Computed values

Task: estimate the HSE06 ΔSCF on r2SCAN+rVV10 geometries result for a surface Ge atom (bonded to 3 Ge, and to Ga of the adsorbate; 0.2 Å below the adsorbate-free surface's top heavy atom) beside intact adsorbed GaEt3 on bare Ge(100) in the p(2×2) buckled-dimer reconstruction (at a coverage of 0.78/nm²) (remark: its lab check passed, but had no case like this; a 3p hole stands in for the 3d one; at best metastable, as a reacted form is lower).
Answer: core-level Ge 3d5/2 binding energy (from the vacuum level of the adsorbate-free surface, calibrated to one measured line) 33.49 eV and core-level Ge 3d5/2 binding-energy shift (relative to the substrate's own line) -0.33 eV